{"compound": "rupture of the Si–N linkage of Si(NHSiH3)(NH2)2–NHSiH3 (a molecular model of silicon nitride) by HF and H3O⁺ acting together in water", "system": "associative reaction path, 1 M etchant as a preformed complex, 3 added explicit waters", "method": "PBE0-D3(BJ)/SMD//B3LYP-D4", "remark": "this method missed its lab check; in ωB97M-V/SMD it lies below a neighboring minimum, so is no barrier from that side", "TS3 free energy referenced to the free reactants (H transfer, 25 °C) [kJ/mol]": -61.9}